Calculations on CaMn2As2 (P-3m1) with r2SCAN shifted to the HSE06 gap yield a refractive index at long wavelengths of 2.97, an electronic permittivity of 8.79, a refractive index at 589 nm of 3.60, a birefringence at long wavelengths of 0.119, a birefringence at 589 nm of 0.136 and an onset of direct absorption at 1 per μm of 2.14 eV.

With r2SCAN+rVV10 shifted to the HSE06 gap, we obtain for USnBr6 (P-1) a refractive index at long wavelengths of 1.97, an electronic permittivity of 3.89, a refractive index at 589 nm of 2.04, a birefringence at long wavelengths of 0.086, a birefringence at 589 nm of 0.104 and an onset of direct absorption at 1 per μm of 3.23 eV.